First-principles data

Formula	Space group	Case	Method	Remark	Activation energy of diffusion at a fixed vacancy concentration [eV]
zirconium diboride	#191	vacancy-mediated migration of Si, substitutional on the Zr site, paired with V_Zr	RPBE on r2SCAN geometries	the same calculation in r2SCAN missed its lab check; may not be converged with the cell's size	3.30
Al3Ru2	#139	vacancy-mediated migration of Os, substitutional on the Ru site, paired with V_Ru	RPBE on r2SCAN geometries	the same calculation in r2SCAN missed its lab check; an upper bound	2.83